| compound | case | method | force pulling the SiF fragment back toward the surface at 9.38 fs [eV/Å] | force pulling the SiF fragment back toward the surface at 19.9 fs [eV/Å] | force pulling the SiF fragment back toward the surface at 33.34 fs [eV/Å] | force pulling the SiF fragment back toward the surface at 49.5 fs [eV/Å] | force pulling the SiF fragment back toward the surface at 67.37 fs [eV/Å] | force pulling the SiF fragment back toward the surface at 86.85 fs [eV/Å] |
|---|---|---|---|---|---|---|---|---|
| Si(111), with one Cl on each top Si atom, then modified (Cl replaced by F: 2.6 per nm²) | recoil ejection of SiF from the surface, kick along the outward normal to the group SiF as a whole, which has 3 Si-Si bonds to the surface and whose Si lies 2.06 Å below the highest atom, 1.15 nm² cell at 0 K, one trajectory after a recoil of 7.731 eV | r2SCAN molecular dynamics | 3.32 | 4.54 | 2.20 | 0.69 | 0.77 | 0.57 |